{"compound": "monoclinic La3Ir7Pt2", "space_group": "C2/m, monoclinic", "system": "Hf_La center (16-fold site), 1 out of 9", "method": "mBEEF", "average DOS within approximately ±0.4 eV of the Fermi level [states/eV per atom]": 0.778}
{"compound": "trigonal V15SiAl8C8", "space_group": "P3m1, trigonal", "method": "DFT (r2SCAN)", "average DOS within approximately ±0.4 eV of the Fermi level [states/eV per atom]": 0.523}
{"compound": "tetragonal Ca2ScPd3As4", "space_group": "P-4m2, tetragonal", "system": "neutral V_As center (site 2 of 3), supercell of 40 atoms", "method": "r2SCAN+SOC", "average DOS within approximately ±0.4 eV of the Fermi level [states/eV per atom]": 0.337}
{"compound": "cubic yttrium hexaboride", "space_group": "Pm-3m, cubic", "system": "Ba_Y center, 1 out of 4", "method": "hybrid DFT (HSE06)", "average DOS within approximately ±0.4 eV of the Fermi level [states/eV per atom]": 0.102}